At the GLLB-SC level, Cd4SSeTe2 (space group Pm, monoclinic) shows a computed band gap Eg of 0.9 eV.